Simulation summary

With PBEsol, we obtain for Hf4SnGeSi2O16 [P-4m2] a theoretical band gap of 3.68 eV.
With PW91, we obtain for InGa2N3 [Cm] (-3% strain applied along the [010] axis) a theoretical band gap of 0.41 eV.
With PBEsol, we obtain for NbTi3O8 [C2/m] (under biaxial strain of +2.4% in the (001) plane, other dimensions fixed) a theoretical band gap of 0.00 eV.
Calculations on Sn2P [I4_1/amd] (under biaxial strain of +2.25% in the (001) plane, other dimensions fixed) with r2SCAN yield a theoretical band gap of 0.00 eV.
With HSEsol, we obtain for GeSiN2O [Cm] ((100)-plane biaxial strain: -2.4%) a theoretical band gap of 5.07 eV.
As measured, BeSe (adamantine, F-43m) has a band gap of 4.3 eV (300 K). Calculations on wurtzite BeSe [P6_3mc] with GW (G₀W₀@PBE) yield a theoretical band gap of 4.42 eV.
Calculations on BaMgGe [F-43m] with vdW-DF-cx (remark: doubtful: the gap is so narrow that the bands may be crossed or inverted) yield a theoretical band gap of 0.05 eV.
Calculations on Si2GeN4 [P1] (-0.5% uniaxial strain along [010]) with HSE06@PBE yield a theoretical band gap of 5.27 eV.
With PBE, we obtain for MgNiO2 [R-3m] a theoretical band gap of 1.26 eV.
With GW (G₀W₀@PBE), we obtain for antifluorite Rb2S a theoretical band gap of 3.63 eV.
With HSE06@PBE, we obtain for CsRbTl2BrCl5 [Imm2] a theoretical band gap of 1.27 eV.
As measured, unstrained BaTiO3 (Pm-3m) has a band gap of 3.41 eV (thermal gap from high-temperature equilibrium conductivity (above 600 C), conductivity minimum vs PO2). With r2SCAN, we obtain for cubic BaTiO3 [Pm-3m] (ε = -3.6% along [110], all other strain components zero) a theoretical band gap of 2.11 eV.
Experiment gives BaHf0.5Ti0.5O3 (alloy, amorphous) an optical gap of 4.6 eV (film, spectroscopic ellipsometry). Calculations on Ba2HfTiO6 [P4/mmm] (at 8 GPa) with r2SCAN yield a theoretical band gap of 2.35 eV.
In experiments on unstrained InP (F-43m), the band gap is 1.34 eV (298 K). With GW (G₀W₀@PBE), we obtain for zinc blende InP (under biaxial strain of -4.5% in the (001) plane, other dimensions fixed) a theoretical band gap of 1.43 eV.
In experiments on Ta2O5 (phase not stated), the band gap is 4.0 eV (approximate). Calculations on Ta2O5 [I4/mmm] with HSE06@PBE yield a theoretical band gap of 3.46 eV.
Calculations on SnGeSi4N8 [Pm] with HSE03 yield a theoretical band gap of 3.99 eV.